First-principles data

DFT (r2SCAN) predicts that tetragonal Y$_{2}$PtN$_{2}$ [I4/mmm, #139] (remark: may be too low, without LO-TO splitting) has a highest phonon frequency of 641 cm-1.